compound	space group	case	theory	calculated E_gap [eV]
Na4Ti4SnO12	P3	start: r²SCAN	GW (G₀W₀@r2SCAN)	4.80
NaAsF6	R-3	-	PBE0	9.09
Ca3Cu4Cd4	I-43m	-	r2SCAN	0.00
Hg2Nb2O6Se	Fd-3m	-	HSE06	3.15